[r2SCAN+rVV10] barium triselenide (BaSe3) in P-421m, #113: dω_max/dP = 1.2 cm-1/GPa, Grüneisen parameter of the highest-frequency mode = 0.17, minimum mode Grüneisen parameter γ_min (ω ≥ 50 cm-1) = -0.02, volumetric elastic modulus = 36 GPa